Calculations on CoGaAl2 (#63) with DFT-r2SCAN yield a formation energy of the most stable exchange antisite pair of -0.15 eV.
With DFT-r2SCAN, we obtain for SrIrAs (P213) (elements: metals) a formation energy of the most stable exchange antisite pair of 2.25 eV.
With HSEsol, we obtain for BaZrN2 (#129) (elements: metals) a formation energy of the most stable exchange antisite pair of 3.09 eV.
Calculations on NaLa3CdO6 (R-3c) (elements: metals) with DFT-r2SCAN yield a formation energy of the most stable exchange antisite pair of 0.34 eV.
With DFT-PBEsol, we obtain for La6Cu5Sb8 (#82) (elements: metals) a formation energy of the most stable exchange antisite pair of 2.44 eV.
With DFT-r2SCAN, we obtain for CoNi2Pt (P4/mmm) (elements: metals) a formation energy of the most stable exchange antisite pair of -0.05 eV.
With r²SCAN+U, we obtain for Ba2Fe2GeO7 (P21) (elements: metals) a formation energy of the most stable exchange antisite pair of 0.11 eV.
Calculations on CrB-type scandium monosilicide (#63) (elements: metals) with DFT-r2SCAN yield a formation energy of the most stable exchange antisite pair of 4.83 eV.
With r²SCAN+rVV10, we obtain for RbCrTe2 (R-3m) (elements: metals) a formation energy of the most stable exchange antisite pair of 2.77 eV.
With DFT-r2SCAN, we obtain for rhodium aluminide (RhAl) (#198) a formation energy of the most stable exchange antisite pair of 2.39 eV.
Calculations on YCo (#194) with DFT-r2SCAN (remark: another defect is cheaper) yield a formation energy of the most stable exchange antisite pair of 3.94 eV.
Calculations on MnFeCo4Si2 (#123) (elements: metals) with DFT-r2SCAN yield a formation energy of the most stable exchange antisite pair of 0.01 eV.
With DFT-r2SCAN, we obtain for BiIrS (#198) (elements: metals) a formation energy of the most stable exchange antisite pair of 4.27 eV.
With r²SCAN+rVV10, we obtain for Sr2CdAs2 (#36) (elements: metals) a formation energy of the most stable exchange antisite pair of 2.36 eV.
Calculations on cobalt aluminide (CoAl) (#198) with DFT-r2SCAN yield a formation energy of the most stable exchange antisite pair of 1.22 eV.
With DFT-r2SCAN, we obtain for CsZn4As3 (#123) (elements: metals) a formation energy of the most stable exchange antisite pair of 2.53 eV.